Computed values

crystal  system  functional  remark  result
ligand redistribution SnCl4(g) + Al(CH3)3(g) → Sn(CH3)Cl3(g) + Al(CH3)2Cl(g)  -  PBE0-D3(BJ)//ωB97X-D3(BJ)  not checked against measurements  reaction enthalpy at 298 K -105.4 kJ/mol
gas-phase reaction SiI3OC(CH3)(CHC(CH3)(O)) → SiI2OC(CH3)(CHC(CH3)(O)) + I  -  rev-vdW-DF2//PBE0-D3(BJ)  -  reaction enthalpy at 298 K 145.0 kJ/mol
the gas-phase protolysis Zn(C2H5)2 + (CH3)2NNH2 → Zn(CH3N(CH3)NH)(C2H5) + C2H6  -  ωB97M-V//ωB97X-D3(BJ)  -  reaction enthalpy at 298 K -50.3 kJ/mol; Gibbs energy of reaction at 100 °C and 1 bar -43.5 kJ/mol; Gibbs energy of reaction at 200 °C and 1 bar -41.1 kJ/mol; Gibbs energy of reaction at 300 °C and 1 bar -38.6 kJ/mol; Gibbs energy of reaction at 400 °C and 1 bar -36.1 kJ/mol
gas-phase reaction GaBr3 + NH3 → GaBr2(NH2) + HBr  -  ωB97M(2)//PBE0-D3(BJ)  not checked against measurements  reaction enthalpy at 298 K 69.8 kJ/mol
formation of SiH2ClSiClF2 from SiH2Cl2 and SiF2 via gas-phase insertion  -  r²SCAN-D4//ωB97X-D3(BJ)  -  reaction enthalpy at 298 K -148.8 kJ/mol
gas-phase abstraction reaction of SiH3N(CH3)2 with CH3 to give SiH2N(CH3)2 and CH4  -  r²SCAN-D4//ωB97X-D3(BJ)  -  reaction enthalpy at 298 K -67.2 kJ/mol
gas-phase reaction AlH2(CH3) → Al(CH3) + H2  -  ωB97M(2)//PBE0-D3(BJ)  the same calculation in ωB97M-V missed its lab check  reaction enthalpy at 298 K 114.7 kJ/mol
the gas-phase reaction SiI4 → SiI3 + I  -  r²SCAN-D4//PBE0-D3(BJ)  -  reaction enthalpy at 298 K 251.2 kJ/mol
the gas-phase reaction Zn(C2H5)(dmap) → ZnH(C2H5) + CH3N(CH3)CH2C(CH3)O  dmap: 1-dimethylamino-2-propoxide  PBE0-D3(BJ)  not checked against measurements  reaction enthalpy at 298 K 150.9 kJ/mol; reaction entropy at 298 K and 1 bar 196 J/(mol K)
vapor-phase conversion of IrF6 to Ir(N(CH3)2)F5 by ligand exchange with SiH3N(CH3)2 (byproduct SiH3F)  -  ωB97M-V//ωB97X-D3(BJ)  not checked against measurements; spin-contaminated; strong spin-orbit coupling is left out  reaction enthalpy at 298 K -269.6 kJ/mol; Gibbs energy of reaction at 100 °C and 1 bar -269.7 kJ/mol; Gibbs energy of reaction at 200 °C and 1 bar -269.4 kJ/mol; Gibbs energy of reaction at 300 °C and 1 bar -269.2 kJ/mol; Gibbs energy of reaction at 400 °C and 1 bar -269.0 kJ/mol
gas-phase ligand exchange Ir(acac)(CO)2 + Si2H6 → IrH(CO)2 + CH3C(O)CHC(CH3)OSiH2SiH3  acac: acetylacetonate  ωB97M-V//ωB97X-D3(BJ)  not checked against measurements  reaction enthalpy at 298 K 148.1 kJ/mol; Gibbs energy of reaction at 100 °C and 1 bar 131.1 kJ/mol; Gibbs energy of reaction at 200 °C and 1 bar 126.4 kJ/mol; Gibbs energy of reaction at 300 °C and 1 bar 121.7 kJ/mol; Gibbs energy of reaction at 400 °C and 1 bar 117.0 kJ/mol
the gas-phase reaction SiH2(CH3)2 → C2H6 + SiH2  -  CCSD(T)//PBE0-D3(BJ)  not checked against measurements  reaction enthalpy at 298 K 268.5 kJ/mol
gas-phase reaction InCl2(OEt) → InHCl2 + MeCHO  -  PBE0-D3(BJ)  not checked against measurements  reaction enthalpy at 298 K 76.1 kJ/mol; reaction entropy at 298 K and 1 bar 163 J/(mol K)
gas-phase reaction CH3CHNH → CH3CN + H2  -  PBE0-D3(BJ)  not checked against measurements  reaction enthalpy at 298 K 59.1 kJ/mol; reaction entropy at 298 K and 1 bar 111 J/(mol K)
gas-phase reaction SiH3Cl → SiH2Cl + H  -  CCSD(T)//PBE0-D3(BJ)  not checked against measurements  reaction enthalpy at 298 K 384.9 kJ/mol
gas-phase reaction MoOF3 → MoOF2 + F  -  r²SCAN+rVV10//PBE0-D3(BJ)  -  reaction enthalpy at 298 K 475.7 kJ/mol